| crystal | case | theory | remark | mean Ti polar displacement along the a axis [Å] | average b-axis polar displacement of titanium atoms [Å] | average polar shift of Ti in the c direction [Å] | P<sub>ion</sub> (formal charges) [μC/cm2] |
|---|---|---|---|---|---|---|---|
| TiO<sub>2</sub> in the rutile structure with Ti partially replaced by In and W (2 and 1, respectively, in 16 formula units) | lowest-energy arrangement identified, zero stress, space group P1, ideal rutile cell setting with a ≤ b | LDA | not checked against measurements; the rutile cell can't hold a distortion that may lower it; undoped rutile TiO2 comes out much too soft; includes local shifts around the defects | 0.026 | 0.023 | 0.017 | 7.4 |